NiSi [Pnma], P on Si's site near Si on Ni's site by r²SCAN => Ω_rel (supercell size: 192 sites) 6.2 Å³, minimum interatomic distance between the defect atom and Ni 2.19 Å, Bader charge of the P defect atom -0.67 e
reaction AlH3(N(CH3)3)* → AlH2(N(CH3)3)* + H* on Al-terminated θ-CuAl2(001) precovered with 2.2 Me-amd per nm², 1.83 nm² cell, Me-amd: N,N'-dimethylacetamidinate by harmonic transition-state theory on rev-vdW-DF2 (remark: this method missed its lab check on clean surfaces' barriers; the layer has a lower arrangement that the search missed; the layer rearranges into a higher form than its reference, and a lower one may exist; may be too fast, as any rise to the separated fragments isn't counted) => log10 of the forward rate coefficient in s⁻¹ at 200 °C 5.1, log10 of the forward rate coefficient in s⁻¹ at 300 °C 6.6, log10 of the forward rate coefficient in s⁻¹ at 400 °C 7.7, log10 γ (reaction probability per gas-phase collision with the surface, no blocking by the layer, 300 °C) -1.6
Pt(CH3O)(CH3)(CO)2 + CH3OH → Pt(CH3O)2(CO)2 + CH4 TS (protolysis, gas phase), singlet pathway by ωB97X-D3(BJ) => abs(ν_imag) 1522 cm^-1, Hirshfeld partial charge summed over the first reactant's atoms 0.18 e
diamond cubic Si, Pd_Si–H_i complex, lowest-energy configuration for each charge state by HSE => lowest eigenvalue of the elastic dipole tensor in charge state 0 (positive for lattice expansion) -7.6 eV, intermediate principal elastic dipole component, charge 0 (sign convention: positive = expansive) 1.0 eV, maximum eigenvalue of the elastic dipole tensor Pij for q = 0 (positive = expansive) 8.6 eV
hydroxylated (101) face of α-cristobalite SiO2 with 4.9 OH nm⁻² present as single silanols, band of the Si-O stretch of O bonded to Hf and Si (mixed with the Hf-O stretch of O bonded to Hf and Si; one mode per cell) at the reacting site before the step O-HfBr3* + H → O-HfBr2* + HBr (earlier: HfBr4 binds at O-H and loses Br as HBr), lateral cell size 1.6 nm² by GGA-PBEsol (remark: not checked against measurements) => surface-normal component of the infrared intensity per cell 370 km/mol
gaseous SbH(iPr)2, name: hydridodiisopropylantimony by ωB97M-V without VV10//ωB97X-D3(BJ) (remark: not checked against measurements) => mean static electronic polarizability volume α′ 18.2 Å³
amorphous In-Ga-Zn-O (In:Ga:Zn = 3:1:1), O atom (bonded to 1 In, 1 Ga and 1 Zn; 3.89 Å from the defect) at interstitial H (charge -1; as H on metal; nearest metals Ga at 1.8 Å, In at 1.9 Å, Zn at 3.0 Å, In at 3.4 Å and In at 3.4 Å) by r²SCAN (remark: not checked against measurements; a learned potential made the glass; usually not the lowest form at this charge; without the cell's charged background, about 0.2 eV higher per unit of positive charge; with the core hole its sign may differ) => O 1s XPS binding energy shift (initial-state approximation) referenced to the mean of all O sites in the defect-free film -0.62 eV, defect-induced initial-state shift in the O 1s binding energy of the same atom -0.42 eV
a 3-atom Re cluster on bare GaN(10-10), unreacted with the surface by r2SCAN+rVV10 (remark: this method missed its lab check) => energy of the heaped or upright form relative to the flat-lying form 0.70 eV
amorphous HfO2 with a surface OH density of 6.7 nm⁻², surface Hf atom (bonded to 6 O, and to Br of the adsorbate; 3.1 Å below the adsorbate-free surface's top heavy atom) beside intact adsorbed SiBr4, θ = 0.84 nm⁻² by HSE06 ΔSCF on r2SCAN+rVV10 geometries (remark: its lab check passed, but had no case like this; one small patch, and a learned potential made the glass; at best metastable, as a reacted form is lower; less sure for a transition metal in a compound) => ΔEB(Hf 4f7/2) relative to the substrate line 0.54 eV
crystalline GaAs (F-43m) containing 6.25 Sn_As impurities per hundred As sites (1.4×10²¹ cm⁻³), neutral dopants arranged periodically, fixed undoped r2SCAN cell, without spin-orbit interaction by TASK on r2SCAN geometries (remark: the same calculation in HSE06 missed its lab check; the mass is rough, as the band is strongly mixed) => hole conductivity effective mass 0.415 mₑ, unscreened plasma frequency 2.14 eV
amorphous In-Ga-Zn oxide (In:Ga:Zn = 5:1:3), O atom (neighbours Ga at 1.82 Å (which has 3 O), Ga at 1.83 Å (4 O), Zn at 2.08 Å (5 O); 3.19 Å from the defect) at an O vacancy holding one H (charge 0; as H on metal; the missing O was bonded to 1 Ga and 2 Zn; nearest metals Zn at 1.6 Å, Zn at 2.0 Å, Ga at 2.3 Å, In at 3.1 Å and Ga at 3.4 Å) by LAK on r2SCAN geometries (remark: a learned potential made the glass; it may ionize in a larger cell; this form is never the stable one in HSE06) => atomic s spin population ρs in the PAW sphere 0.006 electrons, spin-up minus spin-down p occupancy of the atom's PAW sphere 0.043 electrons
chlorinated α-Al2O3(0001) with 5.1 terminal Cl and 5.1 bridging OH per nm², reaction O-H* + BCl3 → O-BCl2* + HCl (first ligand exchange), periodic cell with a 1.37 nm² cross section by transition-state theory on HSE06-D3(BJ)//r2SCAN+rVV10 (remark: r2SCAN+rVV10 missed its lab check on barriers) => log10 surface reaction rate constant (s⁻¹, from the adsorbed state, 300 °C) -1.8, log10 surface reaction rate constant (s⁻¹, from the adsorbed state, 400 °C) 0.5
antipolar orthorhombic Pbca ZrO2 with 1.56% uncompensated O vacancies on the O sites, epitaxially constrained to the polar phase's -2% biaxially strained (111) plane, in its own most stable orientation, Zr32O63 cell by DFT-LDA (remark: not checked against measurements) => energy referenced to the polar Pca21 film -20.5 meV per formula unit
HF2⁻ attack on a Hf(OH)3-OHf(OH)3 cluster representing HfO2 with Hf–O bond rupture in aqueous medium, 4 additional explicit water molecules, 1 M etchant, alternative to the lowest pathway found, incoming group binds to the metal first by LC-ωPBE-D3(BJ)/SMD//B3LYP-D4 (remark: this method missed its lab check; the metal has fewer neighbors than in many solids, so may react far more easily than its film; the metal may hold too few waters; ωB97M-V's barriers on metals are below measured ones; forms with a further bridge, which can be much lower, were left out) => free energy of activation ΔG_act (25 °C, max. rise from reactants or any prior minimum) 58.3 kJ mol⁻¹
amorphous-phase Zn2SiO4, reaction Si-O + HCl → Si-Cl + H-O of one molecule with one Si-O bond, reaction at Si in 4-fold O coordination, cleaving a representative 1.65 Å bond to O that is linked to 1 Si and 2 Zn at 117° and 134° to the cleaved bond by PBE0-D3(BJ) on r2SCAN+rVV10 geometries (remark: a learned potential made the glass) => calculated zone-center band gap of the bare supercell before adding the molecule 4.84 eV
aqueous-phase reaction in which the ClO⁻ anion oxidizes the Si-H bond of a Si(SiH3)2(OH)-H cluster used to model silicon, reactants plus 3 explicit H2O, etchant conc. 1 M, multistep oxidative route by DLPNO-CCSD(T)/CBS//B3LYP-D4 plus ωB97M-V/SMD solvation (remark: this method missed its lab check; only the oxidant's O transfer was searched, and its Cl transfer may be much faster) => free energy of activation ΔG_act (25 °C, max. rise from reactants or any prior minimum) 65.6 kJ mol⁻¹, log10 of the Eyring rate constant per bond (s⁻¹) at 25 °C and 1 M etchant 1.3
gas-phase dissociative ionization e⁻ + TaCl4(OMe) → TaCl4⁺ + OCH3 + 2 e⁻ by CCSD(T)//ωB97X-D3(BJ) (remark: not checked against measurements) => reaction threshold energy from thermochemistry at 0 K 11.31 eV
short-circuited capacitor of tetragonal P4mm KNbO3(001) with Ru-terminated RuAl(001) electrodes, 16 cation layers, NbO2 below, KO above, CsCl-type RuAl lattice-matched to the film, abrupt interfaces, monodomain, polarization oriented away from the top interface by r2SCAN+rVV10 (remark: not checked against measurements; the electrode is strained by up to 5.8%; carriers spilled into the film in r2SCAN+rVV10, so barriers and fields reflect a pinned band edge, not the interface) => out-of-plane zero-field polarization of the structure at the film center 32.0 μC/cm2
pristine Ag(111), ordered monolayer of the thiol C6HF5S (R-SH → RS* + ½ H2, R = pentafluorophenyl), molecular coverage 3.47 nm⁻², 2 per periodic cell by rev-vdW-DF2 (remark: this kind of calculation missed its lab check; without the metal adatoms that real thiolates bind; such changes were mostly too negative) => WF shift vs. uncoated substrate 0.91 eV
Rh(acac)(cod) adsorbed on Rh(211) precovered with 4.5 Si per nm², 1.78 nm² cell, acac: acetylacetonate, cod: 1,5-cyclooctadiene by RPBE//rev-vdW-DF2 (remark: the same calculation in rev-vdW-DF2 missed its lab check on clean surfaces; the clean surface was searched harder than the layer; it binds differently on the clean surface) => E_ads − E_ads(clean surface), positive if weaker -0.04 eV
amorphous In-Ga-Zn oxide (In:Ga:Zn = 10:1:1), In atom (bonded to 5 O at 2.08 to 2.17 Å), defect-free, quenched sample 7 by r2SCAN with semicore states (remark: such values missed their lab check, which had only other elements; a learned potential made the glass) => quadrupole coupling constant C_Q of ¹¹⁵In 176 MHz
amorphous In-Ga-Zn oxide (In:Ga:Zn = 4:2:3), O atom (bonded to 3 In and 1 Zn; 2.55 Å from the defect) at an O vacancy holding one H (charge -1; as H on metal; the missing O was bonded to 3 In and 1 Zn; nearest metals In at 2.0 Å, In at 2.0 Å, Zn at 2.3 Å, In at 2.7 Å and Zn at 3.2 Å) by HSE06 on r2SCAN geometries (remark: such values missed their lab check; a learned potential made the glass; it may ionize in a larger cell; metals trap two of the electrons, and in HSE06 such forms are almost never as stable as charge +1) => NQCC C_Q for ¹⁷O 2.67 MHz
a-In-Zn-O (cation ratio In:Zn = 2:1), O atom (neighbours In at 2.10 Å (which has 3 O), In at 2.10 Å (5 O), In at 2.24 Å (6 O); 2.3 Å from the defect) at an O vacancy (charge 0; the missing O was bonded to 4 In; nearest metals In at 1.4 Å, In at 2.0 Å, In at 2.4 Å, In at 2.8 Å and Zn at 3.7 Å) by LAK with a full core hole on r2SCAN geometries (remark: such values missed their lab check; a learned potential made the glass) => O K-edge onset energy relative to that of the same atom in the defect-free cell -0.28 eV, centre-of-gravity shift of the O K-edge absorption spectrum with respect to the same atom in the defect-free cell 0.09 eV
the reaction Ir(MeCp)(cod)* → Ir(cyclo[CCH2CH2CHCHCH2CH2CH])(MeCp)* + H* on Ir(211) precovered with 7.7 NH per nm², 1.82 nm² cell, cod: 1,5-cyclooctadiene by RPBE//rev-vdW-DF2 (remark: DFT didn't follow the whole path; it binds differently on the clean surface) => change in transition-state energy from the clean surface, with both energies relative to the gas 5.01 eV